Computed values

Formula & Symmetry & System & Theory & Remark & Result \\
\hline
TaNi & Pnma & - & PET-OMat-S (machine-learned potential) & - & shear modulus (Hill average) 49.48 GPa; Young's modulus (Hill average) 137.1 GPa; Poisson's ratio (Hill average) 0.386; longitudinal speed of sound in a polycrystal 4.427 km/s; transverse speed of sound in a polycrystal 1.909 km/s; elastic Debye temperature 262.4 K \\
BaPb$_2$Te$_3$ & P$\bar{3}$m1 & - & GGA-PBEsol & - & formation energy -0.80 eV per atom \\
WTi$_2$Mo$_2$C$_5$ & R3m & ε$_{biax}$ = -3.6% in the (0001) plane & PET-OMat-S (machine-learned potential) & - & energy relative to the unstrained cell 40.94 meV/atom; mean in-plane stress, positive in tension -18.02 GPa \\
ZrTa3 & Fm-3m & - & RPA@r2SCAN & doubtful: it includes the strain energy of another functional's geometry & formation energy 0.12 eV per atom \\
NiCo$_3$Ag$_3$Cu & P$\bar{4}$m2 & - & GGA-PBEsol & - & density of states within about 0.2 eV of the Fermi level 1.157 states/eV per atom; spin polarisation near the Fermi level -73.50 %; largest spin moment on one atom 1.710 μB; magnetocrystalline anisotropy (positive for an easy axis) -0.028 meV/atom; magnetocrystalline anisotropy per volume (positive for an easy axis) -0.344 MJ/m³; orbital moment of the most magnetic element 0.107 μB \\
ScGaBr6 & Fm-3m & - & B3PW91 & - & calculated smallest direct gap 1.873 eV \\
CuIn4AlTe8 & P-42m & - & evGW0@r2SCAN & - & calculated smallest direct gap 0.885 eV \\
V$_2$Al & I4/mcm & - & PET-OMat-S (machine-learned potential) & - & volume 14.6 Å³ per atom \\
ZrW3CrN5 & R3m & on the lattice of ZrNb3CrN5 & PBEsol+DMFT & - & largest lasting moment of a d shell in the paramagnet 0.080 μB; largest instantaneous moment of a d shell 1.820 μB; mass enhancement of the quasiparticles 1.036 \\
Sc$_4$S$_2$TeSeCl$_4$ & Cm & - & PET-OMat-S+D3(BJ) (machine-learned potential) & - & formation energy -1.98 eV per atom \\
AcCd$_2$BiO$_6$ & R3 & - & HSEsol & - & calculated smallest direct gap 2.311 eV; hole mass (harmonic mean over directions) 2.635 m_e \\
VPd5Si & P4/mmm & on the lattice of TiPd5Si & r2SCAN meta-GGA & - & mean distance to the nearest neighbour 2.530 Å; mean distance from the V site to its 12 nearest neighbours 2.769 Å \\